DFT results

- WSi7C8 (Pm), Ge substituting for C (site 2 of 8), 1 in 16: rVV10 average DOS within approximately ±0.4 eV of the Fermi level 0.175 states/eV per atom